| Formula | Space group | Case | Method | Remark | Result |
|---|---|---|---|---|---|
| ZrPdSb(001) slab | Pnma | d_slab = 7.9 Å | HISS | - | calculated energy band gap 0.00 eV |
| RbO2F2(100) slab | C2/m | d_slab = 13.3 Å | DFT-PBEsol | - | surface energy σ -0.03 J/m^2 |
| MgCdO2(010) slab | Pmmn | d_slab = 6.7 Å | DFT-HSE06 | - | CBM depth below vacuum 2.99 eV |
| Sc4Ru3Fe | I4/mmm | (100) surface, 11.2 Å film | DFT-HSE06 | doubtful | near-E_F spin polarization 5.12 % |